Simulation summary

At the PET-OMat-S (machine-learned potential) level, IrBC [P6₃mc, no. 186] shows a V/N of 13.7 A^3/atom.
At the MACE-MPA-0 (machine-learned potential) level, PdNi7Si8 [Pm] (+0.5% biaxial strain in the (010) plane) shows a V/N of 12.4 A^3/atom.